Within PBE+U, Eu2Ge3Si2Y (Fdd2, #43) is found to have a theoretical band gap on the k-point mesh, which may exceed the true gap (0 if below 0.1 eV) of 0.00 eV.
ordered Ta0.5Nb0.5N (C2, #5) was studied in LDA, where its mean density of states in a window of roughly ±0.4 eV centred on E_F equals 0.133 states/eV per atom.
SiTiV (F-43m, #216) was studied in HSEsol, where its maximum local spin moment equals 2.759 μB.
Within PBEsol, CGe2Si (P-4m2, #115) (-2% biaxial strain in the (001) plane) is found to have a unit cell dimension a of 3.493 Å, a unit-cell edge length c of 5.236 Å, a density of 4.817 g/cc, an average nearest-neighbour interatomic distance of 2.125 Å, a minimum first-shell coordination distance d_min of Si of 2.318 Å and a first-shell Si bond distance (max.) of 2.318 Å.
Within HSE06, ordered Hf0.25Ti0.75O2 (Cm, #8) (+3.6% biaxial strain in the (001) plane, other dimensions held) is found to have a theoretical electronic band gap of 3.5 eV.
InSbSe2Te (R3m, #160) was studied in SevenNet-l3i5+D3(BJ) (machine-learned potential), where its volume equals 27 Å³/atom.
ordered RbCaAs0.5Sb0.5 (P4mm, #99) was studied in PBEsol+D3(BJ), where its CBM effective mass equals 0.24 m0.
Within LDA, NiPS3 (C2/m) (+1% uniaxial strain along [100]) is found to have a net magnetization of 0.0 μB per atom.
Within LDA, Nb2S5 (Pmmn, #59) (remark: doubtful: it includes the strain energy of another functional's geometry) is found to have a formation enthalpy of -0.8 eV atom⁻¹.
Within LDA, beta′-AgZn (+2% uniaxial strain along [111]) is found to have a mean density of states in a window of roughly ±0.2 eV centred on E_F of 0.238 states/eV per atom, an average Fermi velocity of 14.65 10⁵ m/s, an E_strained − E_unstrained of 3.252 meV/atom and a σ (uniaxial, tension positive) of 3.618 GPa.
InLi2O4V (P2/m, #10) was studied in PBEsol, where its net magnetization equals 0.2 μB per atom.
Within PBEsol, ZnSnN2 (P3m1) is found to have an elastic stiffness c44 of 48.65 GPa, a Poisson's ratio ν_H in the Hill approximation of 0.313, a longitudinal wave speed c_L in a polycrystal of 5.825 km/s, a polycrystalline shear wave velocity of 3.038 km/s and a Debye temperature from elastic constants of 424.8 K.